Simulation summary

- Po3Se4 (space group P-1): r2SCAN+rVV10 energy of formation 0.0 eV/atom